Calculated properties

According to WC, Cs1 Lu1 Te2 (R-3m) has a hole mass (harmonic mean over directions) of 0.300 m_e.
According to r²SCAN, Cd4 Mg1 Te6 Zn1 (P3m1) has a hole mass (harmonic mean over directions) of 0.290 m_e.
At the GGA-PBEsol level, YNbS4 (P2/c) shows a hole mass (harmonic mean over directions) of 0.403 m_e, a shear modulus (Hill average) of 26.94 GPa, a Young's modulus (Hill average) of 72.57 GPa, a Poisson's ratio (Hill average) of 0.347 and a longitudinal speed of sound in a polycrystal of 5.301 km/s.
At the LAK level, Br1 H1 I1 La1 (R3m) shows a hole mass (harmonic mean over directions) of 1.386 m_e.
According to GGA-PBEsol, Cd2 Hg1 Te5 Zn2 (R3m) (remark: doubtful: the gap is so narrow that the bands may be inverted) has a hole mass (harmonic mean over directions) of 0.092 m_e.
According to HSE, Fr3CsAt4 (Im-3m) has a hole mass (harmonic mean over directions) of 0.904 m_e, a shear modulus (Hill average) of 5.54 GPa, a Young's modulus (Hill average) of 13.94 GPa, a highest zone-centre vibration of the computed cell of 45.82 cm⁻¹, an energy of mixing from FrAt and CsAt in the Pm-3m structure of 0.531 meV/atom and a Poisson's ratio (Hill average) of 0.258.
According to r²SCAN, Ca4 N6 Sb1 Ta1 (C2) has a hole mass (harmonic mean over directions) of 0.531 m_e, a highest zone-centre vibration of the computed cell of 769.0 cm⁻¹ and an energy of mixing from Ca2TaN3 and Ca2SbN3 in the C2/c structure of 31.76 meV/atom.
At the LDA level, Ba1 I1 Te1 (Immm) shows a hole mass (harmonic mean over directions) of 1.298 m_e.
According to SCAN, Hg1 Li1 Rb1 Te1 (F-43m) has a hole mass (harmonic mean over directions) of 0.609 m_e.
According to r²SCAN, Mg2GeO4 (magnesium orthogermanate) (P-3m1) has a hole mass (harmonic mean over directions) of 9.294 m_e and a highest zone-centre vibration of the computed cell of 800.9 cm⁻¹.
According to MS-PBEl, Pb3 Pt1 S7 Te1 (R3m) (remark: doubtful) has a hole mass (harmonic mean over directions) of 1.072 m_e.
At the r²SCAN level, Hg1 S3 Zn2 (C2) shows a hole mass (harmonic mean over directions) of 0.564 m_e.
At the r²SCAN level, Ge1 Li2 Pb1 S2 Se1 Te1 (Cm) (remark: doubtful) shows a hole mass (harmonic mean over directions) of 0.782 m_e.
According to MS-B86bl, Pt3 S4 Se1 Te1 (Cm) (remark: doubtful) has a hole mass (harmonic mean over directions) of 0.332 m_e.
At the r²SCAN level, Hf1 O7 Ta2 (Pa-3) shows a hole mass (harmonic mean over directions) of 4.875 m_e.
According to LDA, Ga3 O6 Sc1 (R-3) has a hole mass (harmonic mean over directions) of 1.750 m_e.